baddeleyite (zirconium oxide), substitutional Se on the O site (SeO), charge -1, spin 1/2, on the O site with 3 Zr at a mean 2.09 Å, about C1 symmetry, nucleus: Se with 4 Zr at 2.48 to 2.96 Å and 3 O at 2.68 to 2.79 Å, part of the defect, 2.49 Å from the atom with the most spin by DFT-HSE06 (remark: the isotropic part lacks core polarization; in a test radical the isotropic part was over 25% off the all-electron value) => smallest-magnitude principal Se-77 HFCC -20.5 MHz, intermediate-magnitude principal value of the ⁷⁷Se hyperfine tensor -21.8 MHz, ⁷⁷Se A-tensor principal component of greatest magnitude -26.0 MHz